Calculated properties

formula & case & theory & remark & result \\
\hline
a 2-atom Mn cluster on bare Si(100), with buckled dimers (p(2×2)) & lowest form found, unreacted with the surface & rev-vdW-DF2 & the same calculation in r2SCAN+rVV10 missed its lab check & per-atom atomisation energy of the adsorbed cluster into gas-phase atoms, leaving the clean slab 2.95 eV \\
In_4 adsorbed on TMS-functionalized α-cristobalite SiO2(101) (2.4 O-TMS and 2.4 OH groups per nm²) & best structure from the search, no reaction with the substrate & rev-vdW-DF2 & the same calculation in r2SCAN+rVV10 missed its lab check; may include a change of the surface itself; an atom lies within the surface & per-atom atomisation energy of the adsorbed cluster into gas-phase atoms, leaving the clean slab 1.35 eV; binding energy relative to separate adsorbed clusters of 2 and 2 atoms (positive if bound) 1.84 eV \\